First-principles data

Task: estimate the CCSD(T)//ωB97X-D3(BJ) result for the gas-phase dissociation Si(NH2)(NMe2) → Si(NMe2) + NH2 (remark: not checked against measurements).
Answer: D_0 4.18 eV

Task: estimate the B2GP-PLYP-D3(BJ)//ωB97X-D3(BJ) result for the gas-phase dissociation Ru(allyl)Br(CO) → Ru(allyl)(CO) + Br (remark: not checked against measurements).
Answer: D_0 3.65 eV

Task: estimate the B2GP-PLYP-D3(BJ)//ωB97X-D3(BJ) result for the dissociation of AlHBr$_2$ into AlBr$_2$ and H in the gas phase (remark: not checked against measurements).
Answer: D_0 3.39 eV

Task: estimate the B2GP-PLYP-D3(BJ)//ωB97X-D3(BJ) result for the dissociation of YH$_2$ into YH and H in the gas phase (remark: not checked against measurements).
Answer: D_0 2.52 eV

Task: estimate the CCSD(T)//ωB97X-D3(BJ) result for the dissociation of V(O)H$_3$ into VH$_3$ and O in the gas phase (remark: not checked against measurements; some of this molecule's thresholds have a large triples correction).
Answer: D_0 6.64 eV

Task: estimate the CCSD(T)//ωB97X-D3(BJ) result for the gas-phase dissociation SeMe(SMe) → Se(SMe) + CH3 (remark: not checked against measurements).
Answer: D_0 2.29 eV

Q: What does CCSD(T)//ωB97X-D3(BJ) give for the gas-phase dissociation Si(CF3)Cl3 → SiCl3 + CF3 (remark: not checked against measurements)?
A: The D_0 is 3.67 eV.

Q: What does PBE0-D3(BJ)//ωB97X-D3(BJ) give for the dissociation of gaseous Co(OAc) into Co and OAc (remark: not checked against measurements)?
A: The D_0 is 3.61 eV.

Task: estimate the r²SCAN-D4//ωB97X-D3(BJ) result for the dissociation of GeCl$_3$(NSi$_2$H$_6$) into GeCl$_2$(NSi$_2$H$_6$) and Cl in the gas phase (remark: not checked against measurements).
Answer: D_0 3.79 eV

Task: estimate the PBE0-D3(BJ)//ωB97X-D3(BJ) result for the gas-phase dissociation Zr(vinyl)(OMe)3 → Zr(vinyl)(OMe)2 + OCH3 (remark: not checked against measurements).
Answer: D_0 4.73 eV

Q: What does PBE0-D3(BJ)//ωB97X-D3(BJ) give for the dissociation of CFCl$_2$Br into CFCl$_2$ and Br in the gas phase (remark: not checked against measurements)?
A: The D_0 is 2.42 eV.

Task: estimate the CCSD(T)//ωB97X-D3(BJ) result for the dissociation of In(O)H into InH and O in the gas phase (remark: not checked against measurements).
Answer: D_0 3.42 eV